DFT results

Formula & System & Method & Remark & log10 of the equilibrium fractional coverage of the molecular (non-dissociated) precursor state at 250 °C, ignoring its reactions \\
\hline
amorphous SiO2 with 4.1 OH per nm² & tricarbonyl(trimethylenemethane)ruthenium adsorbed on a full inhibitor layer of acetic acid (bound by AcOH + OH* → C2H3O2* + H2O; 3.4 per nm²), 1.45 nm² cell, gas at 10 Pa & transition-state theory on HSE06-D3(BJ)//r2SCAN+rVV10 & not checked against measurements; one patch of a glass that a learned potential made; the slab has a lower form; with estimated vibrations & -8.3 \\
Ru(0001), with a full layer of H in fcc hollows & H2 adsorbed, 1.01 nm² cell, gas at 10 Pa & transition-state theory on rev-vdW-DF2//r2SCAN+rVV10 & not checked against measurements & -6.4 \\
amorphous Si3N4 with 4.3 NH2 and 4.3 NH per nm² & (cyclopentadienyl)tris(dimethylamido)hafnium adsorbed on a full inhibitor layer of hexafluoroacetylacetone (enol) (bound by Hhfac + NH2* → C5HO2F6* + NH3; 1.7 per nm²), less one molecule per cell,, 1.16 nm² cell, gas at 10 Pa & transition-state theory on HSE06-D3(BJ)//r2SCAN+rVV10 & not checked against measurements; one patch of a glass that a learned potential made; the slab has a lower form; with estimated vibrations & -5.1 \\
clean TiN (100) facet & bis(cyclopentadienyl)ruthenium adsorbed on a full inhibitor layer of butanethiol (bound by BuSH → C4H9S* + ½ H2; 5.6 per nm²), less one molecule per cell,, 1.78 nm² periodic slab, gas held at 10 Pa & transition-state theory on r2SCAN+rVV10 & not checked against measurements; the reference layer relaxed to a lower form; with estimated vibrations & -8.0 \\
bare W(110) & (tert-butylimido)tris(dimethylamido)tantalum adsorbed on a full inhibitor layer of (dimethylamino)trimethylsilane (bound by SiMe3(NMe2) → SiC5H14N* + ½ H2; 2.0 per nm²), less one molecule per cell,, 1.48 nm² cell, gas at 10 Pa & transition-state theory on rev-vdW-DF2//r2SCAN+rVV10 & not checked against measurements; with estimated vibrations & -3.2 \\
Cu2O(100) with 5.6 bridging OH per nm² (a model of copper's native oxide), carrying the product of Mo(CO)6 → Mo(CO)5* + CO & H2 adsorbed, 1.43 nm² periodic slab, gas held at 10 Pa & transition-state theory on r2SCAN+rVV10 & not checked against measurements & -6.8 \\
AlN(0001) with 3/4 ML NH$_2$ and 1/4 ML NH$_3$ on the top-layer Al atoms & aniline adsorbed, 1.00 nm² periodic slab, gas held at 10 Pa & transition-state theory on optB88-vdW//r2SCAN+rVV10 & not checked against measurements; the polar slab has an unscreened field & -6.2 \\
a-TiO$_2$ with an OH site density of 4.1 sites/nm² & tetrakis(dimethylamido)hafnium adsorbed on a full inhibitor layer of (dimethylamino)trimethylsilane (bound by SiMe3(NMe2) + H* → SiC3H9* + C2H7N; 3.4 per nm²), less one molecule per cell,, 1.46 nm² periodic slab, gas held at 10 Pa & transition-state theory on optB88-vdW//r2SCAN+rVV10 & not checked against measurements; one patch of a glass that a learned potential made; with estimated vibrations & -4.9 \\
clean Cu(111) surface & HfCl4 adsorbed on a full inhibitor layer of butanethiol (bound by BuSH → C4H9S* + ½ H2; 6.1 per nm²), less one molecule per cell,, 1.48 nm² periodic slab, gas held at 10 Pa & transition-state theory on r2SCAN+rVV10 & not checked against measurements; with estimated vibrations & -8.5 \\
surface product of Mo(NMe2)4 + O-H* → O-Mo(NMe2)3* + NHMe2 on a-Al$_2$O$_3$ with 7.2 OH sites per square nanometer & H2 adsorbed, 1.11 nm² periodic slab, gas held at 10 Pa & transition-state theory on optB88-vdW//r2SCAN+rVV10 & not checked against measurements; a structure isn't fully relaxed; its electronic state is in doubt; one patch of a glass that a learned potential made; the precursor's own reaction is doubtful; the slab has a lower form & -9.6 \\
clean Mo(110) surface & bis(ethylbenzene)molybdenum adsorbed on a full inhibitor layer of acetic acid (bound by AcOH → C2H3O* + O* + ½ H2; 3.9 per nm²), 1.54 nm² periodic slab, gas held at 10 Pa & transition-state theory on optB88-vdW//r2SCAN+rVV10 & not checked against measurements; its electronic state is in doubt; with estimated vibrations & -1.3 \\
wurtzite CoO(0001) with 5.7 bridging OH per nm² (a model of cobalt's native oxide) & pyridine adsorbed, 1.40 nm² cell, gas at 10 Pa & transition-state theory on r2SCAN+rVV10 & not checked against measurements; includes a rearrangement of the surface & -1.6 \\
amorphous HfO2 with 6.7 OH per nm² & bis(ethylcyclopentadienyl)ruthenium adsorbed on a full inhibitor layer of butanethiol (bound by BuSH + OH* → C4H9S* + H2O; 3.3 per nm²), 1.19 nm² cell, gas at 10 Pa & transition-state theory on rev-vdW-DF2//r2SCAN+rVV10 & not checked against measurements; one patch of a glass that a learned potential made; with estimated vibrations & -8.5 \\